Simulation summary

| formula | case | functional | remark | result |
|---|---|---|---|---|
| the gas-phase dissociative ionization e⁻ + AcOEt → CH3CH2OCO + CH3⁺ + 2 e⁻ | parent molecule: ethyl acetate | B2GP-PLYP-D3(BJ)//ωB97X-D3(BJ) | this method's mean absolute error is over its lab check's limit | thermochemical threshold energy at 0 K 13.66 eV |
| amorphous mixed oxide of indium, gallium and zinc in the atomic proportions 1:2:1 | O atom (bonded to 2 Ga; 3.09 Å from the defect) at an O vacancy (charge 0; the missing O was bonded to 3 Ga; nearest metals Ga at 1.6 Å, Ga at 1.6 Å, Ga at 2.4 Å, Ga at 3.2 Å and Zn at 3.4 Å) | HSE06 on r2SCAN geometries | such values missed their lab check; a learned potential made the glass | quadrupole coupling C_Q of ¹⁷O -5.83 MHz |
| solid Ti(C13H14Si)(NMe2)2 (C13H14Si has SMILES c1c[cH-]c([Si]2(c3cc[cH-]c3)CCC2)c1) | molecular solid, P-1, 2 f.u. per primitive cell, assumed isostructural with the zirconium analogue | PBE0-D4//rev-vdW-DF2 | the same calculation in rev-vdW-DF2 missed its lab check on differences between like compounds | static sublimation energy (no vibrations) 105.0 kJ/mol; sublimation enthalpy at 298 K (estimated as the static energy minus 2RT) 100.1 kJ/mol; D4 dispersion part of the static sublimation energy 126.6 kJ/mol |
| an isolated pair of neutral Fe and Cd atoms | lowest electronic state found, spin-unrestricted | scalar-relativistic PBE0 | unlike r2SCAN's | net number of unpaired spins (1.4 Å apart) 4 |
| wurtzite BeO | V_O, electrically neutral, 1x10^20 defects/cc | PBEsol (partly with r2SCAN force constants) + T-matrix and Boltzmann transport | the same calculation in r2SCAN missed its lab check; a lower structure may have been missed; this charge state may not be the stable one | mean phonon-defect scattering rate (3 THz) 0.36 ns⁻¹; mean phonon-defect scattering rate (4 THz) 1.1 ns⁻¹; mean phonon-defect scattering rate (6 THz) 6.1 ns⁻¹; mean phonon-defect scattering rate (8 THz) 21 ns⁻¹; mean phonon-defect scattering rate (12 THz) 67 ns⁻¹; mean phonon-defect scattering rate (16 THz) 78 ns⁻¹ |
| amorphous InGaZnO4 (cooled at 270 K/ps) | Zn atom (bonded to 4 O at 1.92 to 2.17 Å), defect-free, quenched sample 1 | LAK on r2SCAN geometries | such values missed their lab check; a learned potential made the glass | quadrupole coupling C_Q of ⁶⁷Zn 28.7 MHz |
| Si32P4O74 supercell representing PSG with Si/P = 8 | reaction Si-O + H2O → Si-OH + H-O of one molecule with one Si-O bond, for cleavage of one 1.62 Å bond selected for a low transition-state energy, where the attacked Si has 4 O neighbors and the departing O has 2 Si neighbors, with an Si–O–Si angle of 132° | PBE0-D3(BJ) on r2SCAN+rVV10 geometries | the glass is a bond-switching model | theoretical gap of the cell at Γ (before the molecule comes) 7.85 eV; theoretical gap of the cell at Γ (with the molecule beside it, before it reacts) 7.81 eV; theoretical gap of the cell at Γ (at the transition state) 7.86 eV; theoretical gap of the cell at Γ (in the product) 7.88 eV |
| atomic Ti adsorbed on Si-terminated C54-TiSi2(111) | - | r2SCAN+rVV10//rev-vdW-DF2 | the same calculation in rev-vdW-DF2 missed its lab check | formation energy (against Ti(s)) -0.38 eV |
| gas-phase reaction ZrCl3(NiPr2) → ZrCl3 + NiPr2 | - | a collision-limit estimate on r2SCAN-D4//PBE0-D3(BJ) | not checked against measurements | log10 of an upper bound on the high-pressure rate constant in s⁻¹ (200 °C) -20.1; log10 of an upper bound on the high-pressure rate constant in s⁻¹ (300 °C) -13.1; log10 of an upper bound on the high-pressure rate constant in s⁻¹ (400 °C) -8.2 |
| single Ga atom on a freestanding 1L graphene sheet with no defects | at the first-order saddle point of the penetration path | r2SCAN+rVV10 | - | distance from the sheet's mid-plane 1.36 Å; Bader charge of Ga 1.03 e; Hirshfeld moment of Ga 0.49 μB; net spin moment 1 μB; shortest Ga-C distance 1.95 Å; deformation energy of the sheet 13.08 eV |
| Al0.67Sc0.33N in the NaCl (B1) structure containing 33.3% gallium on the metal sites | σ = 0, single SQS configuration, Sc16Al16Ga16N48 | r2SCAN+rVV10 | this method missed its lab check | energy relative to the wurtzite phase 238.5 meV per formula unit |
| tetragonal (P42/nmc) ZrO2 doped with Sc on 6.25% of the cation sites, with compensating vacancies on 1.56% and uncompensated vacancies on 1.56% of the O sites | σ = 0, single SQS configuration, Zr30Sc2O62 | r2SCAN+rVV10 | this method missed its lab check | energy relative to the polar Pca21 phase 5.1 meV per formula unit |